Simulation summary

Compound & Space group & System & experimental value & Functional & Remark & Result \\
\hline
BiSbTe3 & P2/m & sheet, 3 layers & - & HSE & - & theoretical smallest direct gap 0.577 eV \\
Cs4HfZrI7Br5 & P1, triclinic & - & - & PET-OMat-S+D3(BJ) (machine-learned potential) & - & highest zone-centre vibration of the computed cell 230.5 cm⁻¹; energy of mixing from Cs4HfZrI12 and Cs4HfZrBr12 in the R-3m structure 5.908 meV/atom \\
TlGaGe2Te2 & R3m, rhombohedral & - & - & r2SCAN+rVV10 & doubtful: it includes the strain energy of another functional's geometry & formation energy -0.13 eV per atom \\
TaMoS2Se2 & P3m1, trigonal & biaxially strained by -1.5% in the (0001) plane & - & rev-vdW-DF2 & - & density of states within about 0.4 eV of the Fermi level 0.360 states/eV per atom \\
4H-SnSe2 & P63mc & sheet, 1 layer & SnSe2 (P-3m1): electron affinity = 5.18 eV (n-type) & PBE+D3(BJ) & - & electron affinity 5.18 eV \\
PtAgCu2 & Pmm2, orthorhombic & - & - & EAM (force field) & - & lowest optical phonon at the zone centre (negative if imaginary) 78.54 cm⁻¹ \\
1T-HfS2 & P-3m1 & Zr substituting for Hf, 1 in 9 & - & r2SCAN+D3(BJ)-ATM+SOC & doubtful: it includes the strain energy of another functional's geometry & substitution energy 0.03 eV \\
In2AlP2As & P3m1, trigonal & - & - & RPBE & - & mean electron effective mass 0.09 electron masses \\
γ-SnF2 & - & (001) surface, 8.2 Å thin film & - & HSE & - & theoretical band gap 4.60 eV \\
tetragonal Zr2Fe & - & (101) surface, 10.4 Å thin film & - & GGA-PBEsol & - & mean distance to the nearest neighbour 2.540 Å; distance between the film's outermost nuclei 8.808 Å; shortest distance between two atoms 2.484 Å \\
Pb4Te3S & Pm-3m, cubic & - & - & GGA-PBE & - & density 7.682 g/cm³; mean distance to the nearest neighbour 3.227 Å; lattice constant a 6.454 Å; mean distance from S to its 6 nearest neighbours 3.227 Å; mean distance from Te to its 6 nearest neighbours 3.227 Å \\
NbWO4 & P-6m2, hexagonal & neutral oxygen vacancy defect (next to 3 Nb), supercell of 24 atoms & - & PBE+D3(BJ) & - & mean outward shift of the defect site's first shell of neighbours 0.002 Å; largest shift of a host atom 0.054 Å \\
Cd2HgTe3 & Pm, monoclinic & cadmium-site zinc (site 4 of 4), substituted fraction x = 1/8 & - & SevenNet-0 (machine-learned potential) & - & substitution energy 0.05 eV \\
Fe2Co & Fmmm & (010) surface, 4.0 Å film & - & PET-OMat-S (machine-learned potential) & - & surface energy 2.38 J/m² \\
Ti3SeS2 & P-6m2, hexagonal & titanium-site hafnium (next to 3 S and 3 Se), substituted fraction x = 1/12 & - & AM05 & doubtful: it includes the strain energy of another functional's geometry & substitution energy 0.09 eV \\
Mg2CdZn3Te6 & P3m1 & neutral Zn vacancy (site 1 of 3), 36-atom cell, from the pure elements & - & GGA-PBEsol & doubtful & formation energy 2.58 eV \\